DFT results

PET-OMat-S (machine-learned potential) run on La2LuAlO6 [No. 148] finished: mean atomic volume = 12.9 Å³/atom
HSE run on HfSSe [P21/m], +0.8% uniaxial strain along [001] finished: calculated smallest direct gap = 1.462 eV
LDA run on Ta3NbO10 [Pm], +1.6% biaxial strain in the (001) plane finished: cell length a = 3.912 Å, lattice constant b = 3.868 Å, c-axis length = 12.74 Å, crystal density = 6.855 g cm⁻³, mean nearest-neighbour (NN) spacing = 1.888 Å, shortest Nb–neighbor distance in the first coordination shell = 1.790 Å
GW (G0W0@PBE) run on Al4Se3S [P3m1], +1.6% biaxial strain in the (0001) plane finished: calculated bandgap = 2.02 eV